Simulation summary

- KEuGe2O6 (space group C2/c): r2SCAN meta-GGA opposite-spin valence band edge below the VBM 0.64 eV, energy separation between the spin-up and spin-down conduction band minima 3.37 eV
- Rb$_2$KGdCl$_6$ (space group Fm$\bar{3}$m, no. 225): r2SCAN+rVV10 opposite-spin valence band edge below the VBM 0.00 eV, energy separation between the spin-up and spin-down conduction band minima 0.81 eV